We ran r2SCAN on an O atom (bonded to 1 Ga and 3 Zn; 3.50 Å from the defect) at an O vacancy (charge +2; the missing O was bonded to 4 Zn; nearest metals Zn at 2.4 Å, Zn at 2.8 Å, Zn at 3.0 Å, Zn at 3.1 Å and Ga at 3.6 Å) in amorphous In-Ga-Zn oxide (In:Ga:Zn = 1:3:6) (remark: such values missed their lab check; a learned potential made the glass; includes a lasting rearrangement of the glass) and found that its quadrupole coupling C_Q of ¹⁷O is -2.52 MHz and its field-gradient asymmetry η is 0.31. We ran HSE06-D3(BJ)//r²SCAN+rVV10 on the reaction Cu(py)2* + I* → Cu vacancy + CuI(py)2(g) (py = pyridine) at a top Cu atom (originally bonded to 3 I) on CuI(110) facet (1.52 nm² cell) (remark: not checked against measurements; a state may be metastable; crowded by its periodic images; includes a rearrangement of the surface; the vacancy's form may be peculiar to r2SCAN+rVV10) and found that its desorption energy of the etch product is 3.64 eV. We ran r2SCAN on Rh₂Si (space group Pnma) (Co2Si-type structure, axes b < a < c, in shear on (101) along [010], other stresses relaxed) and found that its lowest phonon frequency (of the zone-centre optical modes, negative if imaginary, at 10.5% shear strain) is 2.37 THz. When amorphous HfO₂ with 6.7 F per nm², with adsorbed WCl₅ (coverage 0.84 per nm², intact) is calculated with r²SCAN+rVV10 (remark: not checked against measurements; one small patch, and a learned potential made the glass; the surface is metastable, as it has a lower form; a bond of the surface opens), the adsorption energy (negative if bound) is -2.17 eV. When a pair made of calcium on the aluminum site and magnesium on the aluminum site in AlN (charge -1, spin 1/2, about Cs symmetry, nucleus: Al with 4 N at 1.87 to 1.90 Å, 4.5 Å from the atom with the most spin, mean of 2 alike) is calculated with HSE06 (remark: rough, as it's sensitive to the k-mesh; the isotropic part lacks core polarization), the principal ²⁷Al hyperfine value (smallest in size) is 1.97 MHz, the principal ²⁷Al hyperfine value (middle in size) is 1.99 MHz and the principal ²⁷Al hyperfine value (largest in size) is 6.28 MHz. When a Zn atom (bonded to 4 O; 2.46 Å from the defect) at an O vacancy holding two H (charge +2; as one H on metal and a hydroxyl; the missing O was bonded to 3 In and 1 Zn; nearest metals In at 2.1 Å, In at 2.1 Å, Zn at 2.5 Å, In at 2.6 Å and Zn at 3.2 Å) in non-crystalline In–Ga–Zn oxide with [In]:[Ga]:[Zn] = 2:1:3 is calculated with r2SCAN (remark: not checked against measurements; a learned potential made the glass; without the cell's charged background, about 0.2 eV higher per unit of positive charge; with the core hole its sign may differ), the initial-state Zn 1s binding-energy shift (relative to its element's mean in the defect-free film) is 0.09 eV and the initial-state Zn 1s binding-energy shift (relative to the same atom without the defect) is 0.29 eV. When a C atom (bonded to 3 H and C; one of 3 alike) of intact adsorbed (3-aminopropyl)triethoxysilane on amorphous Al2O3 with 7.2 OH per nm² (coverage 0.45 per nm²) is calculated with r²SCAN+rVV10 (remark: one small patch, and a learned potential made the glass; the surface is metastable, as it has a lower form), the bond length C-H is 1.09 Å, the bond length C-C is 1.51 Å and the height above the adsorbate-free surface's top heavy atom is 2.4 Å. We ran r²SCAN+rVV10 on the reaction O-Si(OH)(OEt)2* + H2O → O-Si(OH)2(OEt)* + EtOH (co-reactant's ligand exchange; following O-H* + Si(OEt)4 → O-Si(OEt)3* + EtOH and then O-Si(OEt)3* + H2O → O-Si(OH)(OEt)2* + EtOH; the grafted Si is bonded to one O of the surface) on hydroxylated α-cristobalite SiO₂(101) (single silanols, 4.9 OH/nm²) (1.63 nm² cell) and found that its lower bound on the transition state's imaginary frequency is 609 cm-1.